## β-Si₃N₄ (space group P6₃/m), Si_N, 3-fold Si-coordinated N site, mean distance 1.73 Å, total magnetic moment 0 μB for q = +1 and 1 μB for q = 0
hybrid DFT (HSE06) results
remark: one charge is never the lowest (negative U); such barriers missed their lab check, and real ones can be far lower
classical capture barrier from the configuration-coordinate curves (electron capture at charge +1): 0.40 eV
Marcus capture barrier (electron capture at charge +1): 0.11 eV